Computed values

We ran DFT-r2SCAN on an O atom (bonded to 1 Ga and 3 Zn; 3.73 Å from the defect) at interstitial H (charge +1; as a hydroxyl; nearest metals Zn at 2.3 Å, Zn at 2.4 Å, Zn at 2.5 Å, In at 2.5 Å and In at 2.7 Å) in glassy InGaZnO4 (remark: such values missed their lab check; a learned potential made the glass) and found that its quadrupole coupling C_Q of ¹⁷O is -1.99 MHz and its field-gradient asymmetry η is 0.69.